When a Zn atom (bonded to 4 O at 1.88 to 2.05 Å) in InGaZnO$_4$ in a low-density amorphous state at 5.53 g/cm³ (pristine, quenched model 8) is calculated with LAK on r2SCAN geometries (remark: such values missed their lab check; a learned potential made the glass), the ⁶⁷Zn quadrupole coupling constant (C_Q) is 23.2 MHz.